DFT results

LiKSe (P4/nmm, no. 129), -0.8% axial strain in the [100] direction / r2SCAN+D3(BJ) / energy difference ΔE with respect to the unstrained lattice 0.236 meV/atom / σ (uniaxial, tension positive) -0.400 GPa
WHfO5 (Pmn21, no. 31), -0.5% axial strain in the [001] direction / PET-OMAD-S (machine-learned potential) / energy difference ΔE with respect to the unstrained lattice 0.231 meV/atom / σ (uniaxial, tension positive) -0.996 GPa
graphite (C) (P63/mmc, no. 194), (0001) biaxial strain, ε = +2% / DFT (LDA) / energy difference ΔE with respect to the unstrained lattice 26.59 meV/atom / average of the two in-plane principal stresses (tension taken as positive) 23.86 GPa
CuBiS2 (Pnma), -3% uniaxial strain along [100] / PET-OMAD-S (machine-learned potential) / energy difference ΔE with respect to the unstrained lattice 4.317 meV/atom / σ (uniaxial, tension positive) -1.786 GPa
Cd2ZnMg3S3Se3 (Cm, no. 8), -1.5% axial strain in the [010] direction / PET-MAD-S 1.6 (machine-learned potential) / energy difference ΔE with respect to the unstrained lattice 1.018 meV/atom / σ (uniaxial, tension positive) -0.876 GPa
GaZn5 (P-6m2, no. 187), -4.5% axial strain in the [1-100] direction / WC (remark: doubtful) / energy difference ΔE with respect to the unstrained lattice 12.93 meV/atom
InGa3Al2N6 (Cm), +1.12% shear strain between [100] and [010] / PET-OMat-S (machine-learned potential) / energy difference ΔE with respect to the unstrained lattice 0.448 meV/atom / shear stress 1.083 GPa
GeBrI, sheet, +1% biaxial strain in its plane / DFT-PBE / energy difference ΔE with respect to the unstrained lattice 0.979 meV/atom / mean in-plane stress (σ_xx + σ_yy)/2 (negative in compression) 0.295 N/m
CaNa2OF2 (P4/mmm, no. 123), (001) biaxial strain, ε = -0.5% / PET-OMat-S+D3(BJ) (machine-learned potential) / energy difference ΔE with respect to the unstrained lattice 0.263 meV/atom / average of the two in-plane principal stresses (tension taken as positive) -0.520 GPa
Na3As-type Na3Sb, +1.6% biaxial (0001) strain at constant perpendicular cell length / PET-OMAD-S (machine-learned potential) / energy difference ΔE with respect to the unstrained lattice 2.439 meV/atom / average of the two in-plane principal stresses (tension taken as positive) 0.815 GPa
FeCuBaYO5 (P4mm, no. 99), (001) biaxial strain, ε = -1.2% / CHGNet 0.3.0 (machine-learned potential) / energy difference ΔE with respect to the unstrained lattice 3.055 meV/atom / average of the two in-plane principal stresses (tension taken as positive) -2.995 GPa
Al2YLaO6 (I-42m, no. 121), +1.6% biaxial (001) strain at constant perpendicular cell length / DFT-PBEsol / energy difference ΔE with respect to the unstrained lattice 6.700 meV/atom / average of the two in-plane principal stresses (tension taken as positive) 6.597 GPa